Relaxed structures from a DFT study of Si on Ga's site at the P core of the 90° Shockley partial in GaP (F-43m)

They can include metastable forms and reference structures, such as a clean host or a free molecule. Learned potentials proposed many of the starting structures, and made any amorphous part.

The defect in the dipole's cell (Ga287P288Si, net moment 1 μB), relaxed in r2SCAN:
576
Lattice="18.8726 -18.9398 0.0166 21.1277 18.9398 -0.0294 0 0 15.4207" pbc="T T T"
P 10.553 -9.876 0.012
P 17.276 -9.855 0.007
P 23.923 -9.832 0.006
Ga 19.507 -9.066 0.008
P 19.545 -6.704 0.01
P 26.159 -6.709 0.013
Ga 8.267 -5.887 0.011
Ga 15.097 -5.907 0.003
Ga 21.773 -5.908 0.009
Ga 28.372 -5.949 0.033
P 28.425 -3.597 0.036
P 8.179 -3.521 0.011
P 15.222 -3.544 0.003
P 21.895 -3.549 0.011
Ga 3.66 -2.757 0.005
Ga 17.494 -2.759 0.008
Ga 24.125 -2.744 -0.001
P 17.817 -0.408 0.011
P 24.407 -0.396 0.006
Ga 1.068 0.405 0.001
Ga 20.053 0.406 -0.001
P 27.052 2.714 0.004
P 34.078 2.714 -0.006
P 20.329 2.761 0.006
P 13.803 2.891 -0.001
Ga 29.373 3.408 0.049
Ga 16.003 3.609 0.004
Ga 22.575 3.56 0.006
P 29.422 5.821 0.014
P 22.681 5.923 0.003
P 16.071 5.951 0.007
Ga 18.28 6.725 0
Ga 24.923 6.704 0.006
Ga 31.662 6.662 -0.015
P 11.668 9.063 -0.009
P 18.296 9.078 -0.002
P 24.955 9.072 -0.003
Ga 13.875 9.831 0.014
Ga 20.507 9.87 -0.009
Ga 27.194 9.855 0.001
P 13.848 12.182 0.042
P 20.467 12.231 -0.019
P 27.167 12.229 -0.013
Ga 16.05 12.957 -0.021
Ga 22.682 13.021 -0.02
P 3.321 -0.398 0.053
Ga 7.589 0.409 0.055
Ga 30.627 -2.879 0.18
Ga 13.395 0.593 0.224
P 31.221 -0.604 0.677
Ga 11.144 0.596 1.317
P 33.297 -0.596 1.606
P 11.768 -3.435 1.796
P 10.549 2.841 1.832
P 16.33 -16.168 1.922
Ga 18.543 -15.365 1.931
P 18.43 -13.008 1.932
P 25.041 -12.975 1.917
Ga 13.906 -12.259 1.932
Ga 20.645 -12.217 1.933
P 13.907 -9.871 1.93
P 20.613 -9.858 1.933
P 27.218 -9.852 1.922
Ga 16.152 -9.072 1.937
Ga 22.827 -9.06 1.936
Ga 29.438 -9.132 1.933
Ga 9.437 -9.042 1.943
P 29.432 -6.802 1.94
P 16.194 -6.698 1.943
P 22.857 -6.705 1.937
P 9.45 -6.641 1.934
Ga 18.442 -5.915 1.94
Ga 25.073 -5.923 1.936
Ga 11.708 -5.827 1.875
P 18.566 -3.55 1.948
P 25.161 -3.567 1.935
P 4.826 -3.532 1.941
Ga 33.744 -2.908 1.905
Ga 14.117 -2.708 1.911
Ga 20.816 -2.748 1.938
P 21.086 -0.392 1.946
P 27.626 -0.441 1.884
Ga 23.332 0.415 1.919
Ga 37.796 0.417 1.887
P 4.073 2.768 1.919
P 17.035 2.764 1.933
P 23.674 2.765 1.937
Ga 32.824 3.426 1.912
Ga 25.96 3.532 1.935
Ga 6.239 3.62 1.891
Ga 19.255 3.559 1.936
Ga 12.714 3.68 1.907
P 32.785 5.832 1.909
P 19.358 5.921 1.93
P 26.043 5.905 1.935
P 12.762 6.006 1.929
Ga 14.979 6.726 1.931
Ga 21.581 6.718 1.93
Ga 28.308 6.654 1.946
Ga 8.366 6.752 1.879
P 14.983 9.069 1.937
P 21.613 9.082 1.922
P 28.334 9.052 1.927
Ga 17.189 9.85 1.925
Ga 23.84 9.874 1.922
P 17.151 12.203 1.915
P 23.812 12.241 1.913
Ga 19.349 13.005 1.909
Ga 26.042 13.039 1.916
P 19.235 15.363 1.888
Ga 21.429 16.169 1.892
P 21.143 18.533 1.899
Ga 31.627 -6.051 2.022
Ga 27.374 -2.798 1.952
Ga 7.058 -2.694 1.975
P 14.609 -0.385 1.985
Ga 4.448 0.414 1.973
Ga 16.818 0.405 1.957
P 30.474 2.635 2.034
P 31.587 -3.719 2.121
P 6.738 -0.334 2.096
Ga 29.805 0.346 2.308
P 11.315 -0.354 3.547
P 36.619 -0.41 3.734
Ga 34.318 0.386 3.656
P 12.813 -6.637 3.835
P 34.843 -3.616 3.847
Ga 10.745 -2.656 3.774
Ga 1.09 0.409 3.839
Ga 26.589 0.379 3.79
P 34.054 2.735 3.811
P 13.741 2.775 3.823
P 7.285 2.891 3.839
Ga 36.3 3.551 3.81
Ga 9.478 3.673 3.778
P 9.466 6.007 3.801
Ga 31.673 6.669 3.845
P 24.973 9.094 3.849
Ga 20.496 9.858 3.849
Ga 27.218 9.891 3.848
P 20.458 12.219 3.838
P 27.22 12.284 3.839
Ga 16.052 12.969 3.848
Ga 22.672 13.012 3.837
P 22.554 15.372 3.825
Ga 18.127 16.174 3.806
P 19.653 -16.172 3.858
Ga 21.854 -15.369 3.864
P 15.068 -13.024 3.854
P 21.746 -13.014 3.861
Ga 17.301 -12.228 3.857
Ga 23.947 -12.22 3.858
P 10.557 -9.872 3.867
P 17.278 -9.863 3.86
P 23.908 -9.87 3.861
Ga 19.507 -9.073 3.861
Ga 26.115 -9.103 3.854
Ga 12.791 -9.033 3.851
P 26.115 -6.766 3.863
P 19.548 -6.71 3.864
Ga 28.334 -6.082 3.865
Ga 15.08 -5.878 3.869
Ga 21.773 -5.911 3.863
Ga 8.337 -5.786 3.867
P 28.322 -3.766 3.858
P 21.89 -3.552 3.866
P 15.176 -3.506 3.881
P 8.356 -3.368 3.871
Ga 3.637 -2.768 3.858
Ga 24.115 -2.758 3.861
Ga 17.47 -2.743 3.876
P 3.319 -0.405 3.862
P 17.794 -0.391 3.927
P 24.371 -0.401 3.857
Ga 13.528 0.402 3.901
Ga 20.046 0.409 3.895
P 27.061 2.716 3.884
P 20.334 2.764 3.866
Ga 15.953 3.553 3.855
Ga 22.579 3.565 3.862
P 29.422 5.849 3.902
P 16.044 5.912 3.858
P 22.689 5.932 3.858
Ga 18.258 6.7 3.856
Ga 24.932 6.719 3.857
Ga 11.672 6.755 3.854
P 11.665 9.086 3.86
P 18.284 9.058 3.85
Ga 13.888 9.807 3.876
P 13.874 12.14 3.903
Ga 29.394 3.456 3.957
Ga 30.443 -2.924 4.062
Ga 7.719 0.588 4.082
P 29.869 -0.619 4.589
Ga 9.964 0.592 5.186
P 27.822 -0.594 5.548
P 33.462 -0.461 5.621
Ga 37.735 0.403 5.685
P 10.521 2.837 5.689
Ga 8.37 6.745 5.745
P 19.231 15.374 5.745
P 21.128 18.543 5.723
P 16.304 -16.176 5.772
Ga 18.527 -15.377 5.783
P 18.42 -13.016 5.788
P 25.041 -12.973 5.798
Ga 13.945 -12.218 5.783
Ga 20.638 -12.225 5.79
P 20.607 -9.865 5.791
P 27.22 -9.852 5.782
P 13.927 -9.843 5.776
Ga 16.168 -9.06 5.786
Ga 22.82 -9.069 5.787
Ga 29.435 -9.111 5.806
Ga 9.439 -9.04 5.795
P 29.431 -6.776 5.812
P 16.209 -6.694 5.785
P 22.848 -6.714 5.793
P 9.449 -6.642 5.794
Ga 31.639 -6.049 5.839
Ga 18.455 -5.911 5.792
Ga 25.065 -5.949 5.792
Ga 11.706 -5.828 5.781
P 4.806 -3.557 5.778
P 18.584 -3.55 5.794
P 25.138 -3.598 5.797
P 11.758 -3.432 5.782
Ga 27.349 -2.899 5.769
Ga 33.737 -2.824 5.757
Ga 7.026 -2.712 5.781
Ga 14.08 -2.686 5.831
Ga 20.835 -2.749 5.801
P 21.137 -0.395 5.807
Ga 4.312 0.412 5.812
Ga 23.374 0.419 5.8
P 4.069 2.774 5.779
P 17.016 2.761 5.791
P 23.673 2.771 5.794
Ga 25.944 3.549 5.787
Ga 32.921 3.536 5.782
Ga 6.244 3.621 5.79
Ga 12.723 3.593 5.754
Ga 19.246 3.552 5.79
P 12.75 5.944 5.77
P 19.353 5.917 5.786
P 26.04 5.917 5.789
P 32.843 5.906 5.768
Ga 14.965 6.698 5.788
Ga 21.578 6.711 5.784
Ga 28.296 6.69 5.807
P 14.982 9.042 5.799
P 21.61 9.075 5.777
P 28.329 9.075 5.784
Ga 17.187 9.836 5.778
Ga 23.838 9.863 5.776
P 17.156 12.188 5.768
P 23.805 12.228 5.765
Ga 19.348 13.012 5.762
Ga 26.033 13.02 5.762
Ga 21.428 16.179 5.75
P 31.614 -3.713 5.907
P 6.51 -0.388 5.857
Ga 16.676 0.409 5.851
P 30.687 2.696 5.886
P 14.377 -0.33 5.951
Ga 31.318 0.399 6.112
P 9.794 -0.378 7.398
Ga 34.538 0.36 7.537
Ga 10.407 -2.681 7.623
P 36.751 -0.418 7.644
Ga 9.49 3.642 7.633
P 19.644 -16.172 7.714
Ga 21.846 -15.369 7.72
P 15.073 -13.015 7.714
P 21.75 -13.008 7.718
Ga 17.304 -12.22 7.719
Ga 23.944 -12.181 7.714
P 10.559 -9.865 7.724
P 17.279 -9.853 7.719
P 23.923 -9.832 7.716
Ga 12.801 -9.056 7.708
Ga 19.51 -9.064 7.721
Ga 26.137 -9.059 7.708
P 12.842 -6.675 7.69
P 19.552 -6.7 7.724
P 26.161 -6.706 7.721
Ga 28.377 -5.952 7.734
Ga 8.267 -5.887 7.723
Ga 15.102 -5.903 7.716
Ga 21.782 -5.905 7.725
P 28.44 -3.588 7.734
P 34.822 -3.639 7.687
P 8.178 -3.521 7.722
P 15.227 -3.54 7.715
P 21.915 -3.541 7.732
Ga 3.659 -2.756 7.716
Ga 17.5 -2.755 7.725
Ga 24.155 -2.747 7.736
P 17.828 -0.404 7.728
P 24.543 -0.399 7.663
Ga 1.061 0.405 7.712
Ga 20.07 0.407 7.726
Ga 26.849 0.389 7.652
P 27.109 2.737 7.687
P 34.08 2.706 7.69
P 7.332 2.785 7.697
P 20.332 2.763 7.719
P 13.801 2.892 7.71
Ga 16.001 3.612 7.717
Ga 22.578 3.561 7.722
Ga 36.301 3.56 7.686
P 22.682 5.924 7.715
P 29.432 5.857 7.726
P 9.46 5.981 7.668
P 16.07 5.953 7.718
Ga 11.671 6.725 7.696
Ga 18.277 6.727 7.713
Ga 24.925 6.701 7.719
Ga 31.677 6.679 7.7
P 11.665 9.063 7.708
P 18.295 9.08 7.71
P 24.956 9.07 7.708
Ga 13.881 9.806 7.726
Ga 20.506 9.872 7.703
Ga 27.194 9.857 7.714
P 13.862 12.147 7.748
P 20.466 12.233 7.693
P 27.167 12.23 7.698
Ga 16.053 12.954 7.691
Ga 22.681 13.023 7.692
P 22.57 15.384 7.679
Ga 18.119 16.155 7.677
P 3.316 -0.398 7.764
Ga 7.59 0.409 7.768
Ga 29.421 3.463 7.773
Ga 30.659 -2.888 7.881
Ga 13.392 0.594 7.936
P 31.289 -0.606 8.281
Ga 11.141 0.597 9.032
P 33.319 -0.587 9.306
P 11.768 -3.435 9.507
P 10.548 2.841 9.544
P 16.323 -16.169 9.634
Ga 18.539 -15.366 9.643
P 18.43 -13.008 9.644
P 25.041 -12.972 9.629
Ga 13.908 -12.26 9.643
Ga 20.646 -12.214 9.645
P 13.91 -9.87 9.641
P 20.619 -9.854 9.646
P 27.215 -9.848 9.634
Ga 16.155 -9.07 9.648
Ga 22.834 -9.053 9.648
Ga 29.431 -9.126 9.649
P 9.45 -6.641 9.646
Ga 11.708 -5.827 9.587
Ga 33.745 -2.894 9.63
Ga 14.116 -2.707 9.621
P 21.162 -0.39 9.644
Ga 23.448 0.403 9.628
Ga 37.763 0.412 9.592
P 4.073 2.769 9.63
P 17.035 2.766 9.644
P 23.699 2.76 9.638
Ga 32.825 3.416 9.62
Ga 6.238 3.622 9.602
Ga 19.255 3.562 9.647
Ga 12.713 3.68 9.619
P 32.792 5.827 9.618
P 19.358 5.923 9.64
P 26.054 5.891 9.638
P 12.762 6.005 9.641
Ga 14.98 6.721 9.646
Ga 21.581 6.718 9.641
Ga 8.364 6.755 9.592
P 21.613 9.083 9.633
P 28.335 9.056 9.64
Ga 17.189 9.851 9.638
Ga 23.841 9.873 9.633
P 17.151 12.205 9.63
P 23.812 12.241 9.623
Ga 19.349 13.008 9.621
Ga 26.042 13.04 9.628
P 19.236 15.366 9.603
Ga 21.428 16.173 9.604
P 21.122 18.535 9.604
Ga 9.44 -9.041 9.658
P 29.419 -6.791 9.659
P 16.2 -6.696 9.655
P 22.872 -6.695 9.651
Ga 31.631 -6.109 9.715
Ga 18.449 -5.91 9.653
Ga 25.09 -5.909 9.651
P 25.215 -3.551 9.669
P 4.825 -3.532 9.652
P 18.581 -3.545 9.661
Ga 27.438 -2.772 9.672
Ga 7.057 -2.694 9.686
Ga 20.836 -2.742 9.657
P 14.608 -0.384 9.695
P 27.715 -0.424 9.657
Ga 4.445 0.414 9.684
Ga 16.817 0.407 9.667
P 30.486 2.634 9.733
Ga 25.984 3.512 9.653
Ga 28.313 6.66 9.666
P 14.987 9.061 9.655
P 31.589 -3.778 9.836
P 6.736 -0.334 9.807
Ga 29.919 0.313 9.92
P 11.315 -0.356 11.259
Ga 34.286 0.364 11.411
P 12.813 -6.64 11.545
Ga 10.744 -2.657 11.485
P 36.611 -0.407 11.459
Ga 1.077 0.41 11.545
P 34.04 2.72 11.528
P 13.742 2.774 11.533
P 7.285 2.893 11.549
Ga 36.285 3.541 11.525
Ga 9.478 3.674 11.489
P 9.466 6.009 11.512
P 20.458 12.22 11.549
Ga 22.672 13.013 11.547
P 22.554 15.374 11.535
Ga 18.127 16.182 11.52
P 19.653 -16.168 11.569
Ga 21.855 -15.364 11.575
P 15.064 -13.031 11.566
P 21.752 -13.006 11.572
Ga 17.297 -12.23 11.57
Ga 23.954 -12.205 11.569
P 10.559 -9.88 11.578
P 17.28 -9.864 11.571
P 23.924 -9.849 11.573
Ga 19.51 -9.07 11.573
Ga 26.133 -9.068 11.568
Ga 12.79 -9.037 11.562
P 19.556 -6.706 11.575
P 26.149 -6.719 11.58
Ga 28.367 -6.001 11.592
Ga 15.08 -5.879 11.578
Ga 21.784 -5.902 11.578
Ga 8.337 -5.787 11.579
P 28.442 -3.646 11.621
P 34.839 -3.607 11.567
P 15.177 -3.506 11.589
P 21.918 -3.544 11.579
P 8.355 -3.369 11.581
Ga 3.636 -2.766 11.569
Ga 17.47 -2.741 11.581
Ga 24.151 -2.739 11.595
P 3.31 -0.404 11.57
P 17.809 -0.391 11.624
P 24.466 -0.394 11.583
Ga 13.527 0.402 11.611
Ga 20.07 0.406 11.582
P 27.072 2.716 11.603
P 20.342 2.763 11.569
Ga 15.953 3.553 11.567
Ga 22.591 3.557 11.568
P 29.428 5.836 11.611
P 16.045 5.912 11.572
P 22.693 5.925 11.563
Ga 18.259 6.7 11.567
Ga 24.938 6.71 11.562
Ga 31.674 6.657 11.557
Ga 11.672 6.756 11.565
P 11.665 9.089 11.57
P 18.285 9.058 11.562
P 24.975 9.088 11.556
Ga 13.89 9.803 11.591
Ga 20.497 9.859 11.56
Ga 27.219 9.89 11.562
P 13.875 12.137 11.616
P 27.22 12.283 11.55
Ga 16.051 12.976 11.56
Si 30.562 -2.906 11.681
P 30.933 -0.757 11.695
Ga 26.745 0.351 11.687
Ga 29.386 3.435 11.664
Ga 7.719 0.589 11.792
Ga 9.964 0.592 12.896
P 33.494 -0.426 13.446
Ga 37.732 0.401 13.404
P 10.521 2.837 13.399
P 21.128 18.544 13.438
P 16.3 -16.176 13.486
Ga 18.524 -15.377 13.494
P 18.422 -13.014 13.499
P 25.042 -12.97 13.508
Ga 13.929 -12.237 13.493
Ga 20.641 -12.22 13.5
P 13.919 -9.857 13.486
P 20.614 -9.858 13.502
P 27.222 -9.846 13.493
Ga 16.161 -9.068 13.495
Ga 22.829 -9.055 13.498
Ga 29.435 -9.103 13.514
Ga 9.438 -9.046 13.504
P 29.429 -6.765 13.528
P 16.205 -6.7 13.493
P 22.867 -6.699 13.505
P 9.449 -6.646 13.504
Ga 31.631 -6.03 13.541
Ga 18.45 -5.914 13.499
Ga 25.084 -5.908 13.51
Ga 11.705 -5.83 13.491
P 4.806 -3.557 13.488
P 18.578 -3.553 13.498
P 25.212 -3.56 13.511
P 11.757 -3.434 13.491
Ga 20.828 -2.75 13.5
Ga 33.738 -2.775 13.466
Ga 7.026 -2.712 13.49
Ga 14.079 -2.687 13.538
Ga 27.408 -2.687 13.542
P 21.13 -0.398 13.503
P 27.929 -0.43 13.542
Ga 4.309 0.413 13.518
Ga 16.68 0.407 13.549
Ga 23.369 0.41 13.493
P 4.069 2.776 13.488
P 17.019 2.759 13.498
P 23.675 2.766 13.501
Ga 19.25 3.549 13.494
Ga 25.948 3.549 13.508
Ga 32.88 3.481 13.496
Ga 6.245 3.624 13.499
Ga 12.724 3.592 13.464
P 12.752 5.943 13.479
P 19.355 5.914 13.493
P 26.038 5.918 13.499
P 32.826 5.868 13.482
Ga 14.965 6.701 13.501
Ga 21.581 6.707 13.49
Ga 28.298 6.677 13.517
Ga 8.371 6.751 13.454
P 14.981 9.048 13.516
P 21.611 9.072 13.485
P 28.33 9.067 13.495
Ga 17.188 9.837 13.488
Ga 23.839 9.86 13.483
P 17.155 12.189 13.478
P 23.805 12.226 13.473
Ga 19.347 13.013 13.473
Ga 26.033 13.021 13.472
P 19.232 15.375 13.455
Ga 21.428 16.18 13.461
P 31.582 -3.671 13.554
P 6.508 -0.387 13.565
P 30.641 2.614 13.582
P 14.38 -0.331 13.657
Ga 31.186 0.28 13.781
P 9.793 -0.378 15.107
Ga 10.407 -2.681 15.332
Ga 26.673 0.354 15.309
Ga 34.577 0.384 15.305
Ga 9.491 3.643 15.342
P 19.646 -16.172 15.423
Ga 21.847 -15.369 15.429
P 15.071 -13.013 15.425
P 21.751 -13.008 15.428
Ga 17.302 -12.22 15.428
Ga 23.944 -12.18 15.424
Ga 12.795 -9.064 15.416
Ga 26.136 -9.059 15.421
P 12.838 -6.681 15.399
P 34.817 -3.639 15.382
P 36.775 -0.417 15.382
P 7.333 2.786 15.406
Ga 36.299 3.565 15.398
P 9.462 5.981 15.375
Ga 11.673 6.726 15.403
P 22.571 15.383 15.388
Ga 18.115 16.155 15.384
